r2SCAN+rVV10 gives a shorted capacitor of wurtzite AlN (0001) between O-ended IrO2(101) electrodes (8 cation planes thick, rutile IrO2 strained to fit the film, single domain, polarized from bottom to top, with one N vacancy in the outermost layer at the top interface, one per 50 Å², neutral cell, planes counted from the interface that the polarization points away from) (remark: not checked against measurements; an electrode reconstructed) a density of states at the Fermi level in cation plane 7 of 0.0064 per eV per cation and a density of states at the Fermi level in cation plane 8 of 0.017 per eV per cation.
PBEsol on r2SCAN+rVV10 geometries predicts that (111)-oriented polar orthorhombic Hf0.5Zr0.5O2 (space group Pca2_1) between short-circuited (0001)-oriented ruthenium electrodes (6 cation planes thick, ordered alloy, hcp Ru strained to fit the film, single domain, polarization counted from cubic fluorite, with Ga in place of all the outermost cations and 1/2 O removed for each outermost cation at its top interface, polarized toward the top interface) (remark: the same calculation in HSE06 missed its lab check; an interface reacted) has an electron barrier (interface that the polarization points away from) of 1.60 eV, an electron barrier (interface that the polarization points toward) of 2.38 eV, a hole barrier (interface that the polarization points away from) of 2.42 eV and a hole barrier (interface that the polarization points toward) of 1.64 eV.
ωB97M-V/SMD//B3LYP-D4 gives the intermediate in the aqueous oxidation of the Si-Si bond of SiHF-Si on an edge of a ten-atom cage cut from silicon and capped with H, as on a (100) face (a cluster model of silicon) by ClO⁻ (3 further explicit waters, etchant at 1 mol/L, multistep oxidation; at this point: adduct) a Si-Si Wiberg bond order (bond to the leaving group) of 0.90, an intrinsic atomic orbital charge on the central Si of 0.78 e, an intrinsic atomic orbital charge on the leaving Si of -0.01 e and a Si-O Wiberg bond order (new bond) of 0.44.
harmonic transition-state theory on RPBE//rev-vdW-DF2 gives the reaction (Cp)* → CHCHCHCHCH* on Si-terminated Mo5Si3(110) a log10 of the forward rate constant in s⁻¹ (200 °C) of 4.8, a log10 of the forward rate constant in s⁻¹ (300 °C) of 6.2, a log10 of the forward rate constant in s⁻¹ (400 °C) of 7.3 and a log10 of the backward rate constant in s⁻¹ (300 °C) of 6.0.
optB88-vdW//rev-vdW-DF2 gives the reaction MoCp2* + O* → Mo(cyclo[CCHCHCHCH])(Cp)* + OH* on Mo(111) (remark: this method puts whole depositions too far uphill; an adsorbate's ring lies on the surface, and has nearly left its metal) a reaction energy (each species adsorbed separately) of 0.24 eV.
DD-PBE0 on HSE06 geometries predicts that a nearest-neighbor O_{i}–Si_{La} pair in A-lanthanum oxide (charge 0, spin 1/2, about C1 symmetry, nucleus: O with 1 Si at 1.66 Å and 3 La at 2.63 to 2.79 Å, 4.63 Å from the atom with the most spin) (remark: this charge is never the stable one) has an isotropic ¹⁷O hyperfine coupling a of -2.71 MHz, an axial ¹⁷O hyperfine coupling b (A∥ = a + 2b) of -3.23 MHz, a quadrupole coupling eQVzz/h of ¹⁷O of -3.26 MHz and a net spin on the atom (in its Voronoi cell) of 0.018 electrons.
LAK on r2SCAN geometries gives an In atom (bonded to 6 O; 3.92 Å from the defect) at interstitial H (charge -1; as H on metal; nearest metals In at 1.8 Å, Zn at 2.7 Å, In at 2.9 Å, In at 3.3 Å and Ga at 3.3 Å) in non-crystalline In–Ga–Zn oxide with [In]:[Ga]:[Zn] = 10:1:1 (remark: such values missed their lab check, which had only other elements; a learned potential made the glass; the structure isn't a minimum in HSE06; usually not the lowest form at this charge) a quadrupole coupling C_Q of ¹¹⁵In of -193 MHz.
rev-vdW-DF2 gives the band of the Si-O stretch of O bonded to Hf and Si (mixed with the Hf-O stretch of O bonded to Hf and Si; one mode per cell) at the reacting site before the step Hf-O-H* + Hf(NMe2)4 → Hf-O-Hf(NMe2)3* + HNMe2 (earlier: HfCl4 binds at O-H and loses Cl as HCl, then H2O replaces the grafted group's Cl with OH, releasing HCl (three times)) on α-cristobalite SiO2(101) surface with 4.9 single silanol groups per nm² (slab model with a cell area of 1.6 nm²) (remark: such values missed their lab check in r2SCAN+rVV10) a harmonic wavenumber of 1019 cm-1.
r2SCAN with semicore states gives a Ga atom (bonded to 4 O at 1.80 to 1.88 Å) in non-crystalline In–Ga–Zn oxide with [In]:[Ga]:[Zn] = 3:2:1 (pristine structure from quench run 6) (remark: such values missed their lab check; a learned potential made the glass) a quadrupole coupling C_Q of ⁷¹Ga of -20.5 MHz.
ωB97X-D3(BJ) gives the gas-phase protolysis SnCl2 + (CH3)2NNH2 → Sn(CH3N(CH3)NH)Cl + HCl a Sn-N distance (new bond in the first product) of 2.00 Å, a Sn-N Mayer bond order (new bond in the first product) of 1.05, a Hirshfeld charge on the Sn in the first product of 0.42 e, a H-Cl distance (new bond in the second product) of 1.28 Å and a H-Cl Mayer bond order (new bond in the second product) of 0.99.
r2SCAN on HSE06 geometries predicts that a nearest-neighbor La_{Al}–Cl_{O} pair in alpha-alumina (R-3c) (charge 0, spin 1/2, about C1 symmetry, nucleus: La with 8 O at 2.16 to 2.81 Å and 1 Cl at 2.61 Å, part of the defect and with the most spin) (remark: this charge is never the stable one; the isotropic part lacks core polarization) has an isotropic ¹³⁹La hyperfine coupling a of 213 MHz and an axial ¹³⁹La hyperfine coupling b (A∥ = a + 2b) of 18.4 MHz.
RPBE//rev-vdW-DF2 predicts that SiHCl3* dissociation to SiHCl2* + Cl* on the (10-12) face of Si-terminated NbSi2 carrying 3.9 N(CH3)2 per nm² (periodic surface cell of 1.53 square nanometres) (remark: the barrier may be too low, as DFT didn't follow the whole path) has an energy of the transition state relative to the gas-phase reactant of 2.27 eV.
r2SCAN on HSE06 geometries gives a nearest-neighbor Li_{i}–La_{Hf} pair in monoclinic hafnium oxide (charge +1, spin 1/2, about C1 symmetry, nucleus: Hf with 7 O at 1.99 to 2.26 Å, 2.23 Å from the atom with the most spin) (remark: the isotropic part lacks core polarization) an isotropic ¹⁷⁷Hf hyperfine coupling a of -17.4 MHz and an axial ¹⁷⁷Hf hyperfine coupling b (A∥ = a + 2b) of -0.79 MHz.
binary-encounter-Bethe (BEB) theory on G0W0 levels//ωB97X-D3(BJ) predicts that gaseous InMe(OEt) (name: ethoxo(methyl)indium) (remark: not checked against measurements) has a total electron-impact ionization cross section at 50 eV of 15.0 Å², a total electron-impact ionization cross section at 70 eV of 16.0 Å², a total electron-impact ionization cross section at 100 eV of 15.6 Å², a total electron-impact ionization cross section at 200 eV of 12.7 Å², a total electron-impact ionization cross section at 500 eV of 7.65 Å² and a total electron-impact ionization cross section at 1000 eV of 4.70 Å².
r2SCAN+rVV10 gives a Mo atom (bonded to O and 4 Cl, and to Rh of the surface) of intact adsorbed MoOCl4 on pristine rhodium (111) substrate (adsorbate coverage of 1.01 per nm²) (remark: at best metastable, as a reacted form is lower) a bond length Mo-O of 1.67 Å, a shortest bond length Mo-Cl of 2.42 Å, a longest bond length Mo-Cl of 2.46 Å, a bond length Mo-Rh (to the surface) of 2.68 Å and a height above the adsorbate-free surface's top heavy atom of 2.6 Å.
r2SCAN+rVV10//rev-vdW-DF2 predicts that BH3 adsorbed on Ir(111) precovered with 1.9 hfac per nm² (1.61 nm² cell, hfac: hexafluoroacetylacetonate) (remark: the same calculation in rev-vdW-DF2 missed its lab check on clean surfaces; the clean surface's cell may differ in width) has a change in adsorption energy from the clean surface (positive if weaker) of 0.08 eV.
RPBE//rev-vdW-DF2 gives the reaction of adsorbed cyclopentadienyl to give adsorbed CHCHCHCHCH on the (111) surface of copper (remark: not checked against measurements) a reaction energy (each species adsorbed separately) of 1.61 eV.
DFT-r2SCAN predicts that an O atom (bonded to 2 In and 2 Ga; 3.62 Å from the defect) at interstitial H (charge +1; as a hydroxyl; nearest metals In at 2.5 Å, Ga at 2.5 Å, Ga at 2.7 Å, Ga at 3.1 Å and Ga at 3.1 Å) in amorphous indium-gallium oxide (1:1 In:Ga) (remark: not checked against measurements; a learned potential made the glass; includes a lasting rearrangement of the glass; without the cell's charged background, about 0.2 eV higher per unit of positive charge; with the core hole its sign may differ) has an initial-state O 1s binding-energy shift (relative to its element's mean in the defect-free film) of 0.59 eV and an initial-state O 1s binding-energy shift (relative to the same atom without the defect) of 0.16 eV.
r2SCAN+rVV10 predicts that the band of the antisymmetric deformation of CH3 bonded to Ga (mixed with the antisymmetric deformation of CH3 bonded to Si; 4 modes per cell) at the reacting site after the step Ga(CH3)3(g) → Ga(CH3)2* + CH3* (at two bonded surface atoms (bare Si and bare Si)) on otherwise hydrogen-terminated Si(110) surface (slab model with a cell area of 1.3 nm²) (remark: the product may have lower forms) has a harmonic wavenumber of the band's lowest mode of 1431 cm-1 and a harmonic wavenumber of the band's highest mode of 1441 cm-1.
DD-r2SCAN gives N_{Te} in zinc telluride (most stable configuration of each charge state) (remark: not checked against measurements) a relaxation volume (charge -1, Fermi level at the valence band top) of -48.5 Å³, a relaxation volume (charge -1, Fermi level at the conduction band bottom) of -65.4 Å³, a slope of the formation energy with tensile biaxial strain in the (001) plane (charge -1, Fermi level at the valence band top) of 141 meV/% and a slope of the formation energy with tensile strain under uniaxial stress along [110] (charge -1, Fermi level at the valence band top) of 70 meV/%.
LAK on r2SCAN geometries predicts that a Zn atom (bonded to 4 O; to 3 O without the defect; 3.71 Å from the defect) at interstitial H (charge -1; as H on metal; nearest metals Zn at 1.7 Å, Zn at 1.7 Å, Zn at 1.7 Å, Zn at 3.3 Å and Zn at 3.4 Å) in amorphous indium-zinc oxide (1:5 In:Zn) (remark: such values missed their lab check; a learned potential made the glass; usually not the lowest form at this charge) has a quadrupole coupling C_Q of ⁶⁷Zn of 26.8 MHz.
r2SCAN with spin–orbit coupling predicts that La3Rh4Ge4 (Immm) (r2SCAN structure, axes a < b < c) has a ballistic conductance per area (across the (111) plane) of 0.362 ×10¹⁵ S/m².
DFT-r2SCAN gives B on Si's site next to interstitial O in 4H-SiC (P63mc) (4H polytype, charge -1, Cs symmetry, local vibrational mode: the 5th highest of 5, mainly a stretch of C-B, in a phonon gap) a share of the mode's kinetic energy (on the defect's B) of 0.40, a share of the mode's kinetic energy (on a C 1.75 Å from the defect's B) of 0.32, a share of the mode's kinetic energy (on a C 1.73 Å from the defect's B) of 0.03 and an angle of the motion from the c axis (for the defect's B) of 4 degrees.
LDA on PBEsol geometries gives Ni72Al18O10 in amorphous form (melt-quench amorphous model, starting magnetic order ferromagnetic) (remark: its elements have begun to separate, so it may depend on the cell's size; a learned potential made the glass) a density of states at the Fermi level of 1.3 states/(eV atom).
transition-state theory on RPBE//r2SCAN+rVV10 predicts that the reaction O-InMe2* + OH → O-InMe(OH)* + Me (ligand's substitution by a radical; following O-H* + InMe3 → O-InMe2* + CH4; the grafted In is bonded to one O and one OH of the surface) on hydroxylated bixbyite In2O3(111) with 3.4 bridging OH/nm² (1.78 nm² simulation cell) (remark: not checked against measurements; a barrierless path may exist; a lower path may exist; the surface has already gained unpaired spins) has a log10 of the rate constant of crossing the barrier in s⁻¹ (from the adsorbed state, 100 °C) of 11.6, a log10 of the rate constant of crossing the barrier in s⁻¹ (from the adsorbed state, 200 °C) of 11.9, a log10 of the rate constant of crossing the barrier in s⁻¹ (from the adsorbed state, 300 °C) of 12.0 and a log10 of the rate constant of crossing the barrier in s⁻¹ (from the adsorbed state, 400 °C) of 12.1.
r2SCAN+rVV10//rev-vdW-DF2 gives the reaction CH3OH* → CH3* + OH* on Ru(0001) precovered with 11.8 O per nm² (1.02 nm² cell) (remark: the same calculation in rev-vdW-DF2 missed its lab check on clean surfaces' barriers; the barrier may be too high, as the path starts above the reactants' lowest state) an activation barrier from the adsorbed reactant of 2.32 eV, a reverse activation barrier from the separately adsorbed products of 1.88 eV, an energy of the transition state relative to the gas-phase reactant of 1.35 eV and an energy of the transition state less that on the clean surface, both relative to the gas of 0.45 eV.
rev-vdW-DF2//r2SCAN+rVV10 predicts that the reaction ZnEt2 → ZnEt* + Et* (dissociative adsorption) on ML h-BN (computational cell spanning 1.35 nm^2) (remark: not checked against measurements) has an adsorption energy before reaction (negative if bound) of -0.46 eV and a reaction energy (from the separated reactants to the product) of 0.86 eV.
binary-encounter-Bethe (BEB) theory on G0W0 levels//ωB97X-D3(BJ) gives gaseous Ni(OH)(dmap) (name: (1-dimethylamino-2-propoxo)(hydroxo)nickel) (remark: not checked against measurements) an electron-impact ionization rate coefficient (Maxwellian electrons, kT = 2 eV) of 5e-16 m³/s, an electron-impact ionization rate coefficient (Maxwellian electrons, kT = 3 eV) of 4.1e-15 m³/s, an electron-impact ionization rate coefficient (Maxwellian electrons, kT = 5 eV) of 2.7e-14 m³/s and an electron-impact ionization rate coefficient (Maxwellian electrons, kT = 10 eV) of 1.5e-13 m³/s.
DFT-r2SCAN predicts that a vacant Al site close to the coherent, pseudomorphic Al0.5Ga0.5N/GaN(0001) interface (1.0 Å into the Al0.5Ga0.5N from interface 2, the N face, (000-1), of GaN against Al0.5Ga0.5N, at a site bonded to 4 N, Fermi level at the VBM of GaN, against fcc Al) (remark: one site in one model; the defect moves or rebonds away from this site; not converged with the cell's size; not checked against measurements) has a formation energy (charge +4) of 9.87 eV and a formation energy (charge +3) of 9.34 eV.
RPBE on rescaled r2SCAN geometries gives a free-standing 0.74 nm thick (111) film of Mo3Si (Pm-3n) (11 atomic layers, both faces Si-terminated) a density of states at the Fermi level of 0.860 states/(eV atom).
RPBE on r2SCAN geometries predicts that In substituting for Hf in amorphous Hf41Si11N48 (mean value over the sites sampled) (remark: not checked against measurements; a learned potential made the glass; other atoms move most in some hops; some hops end in hardly any well; some hops differ from the host atom's; sites were chosen for an easy hop of the host's atom) has an activation energy of the vacancy hop relative to Hf's own (barrier difference less binding) of -1.25 eV.
HSE06 on r2SCAN+rVV10 geometries predicts that ferroelectric Pca21-phase ZrO2 with uncompensated V_O (3.12% of O sites) ((001) film, biaxial strain of -2%, Zr32O62 cell, uniform switching in which the structure passes through the tetragonal phase) (remark: not checked against measurements) has a switching barrier of 39.8 meV per formula unit.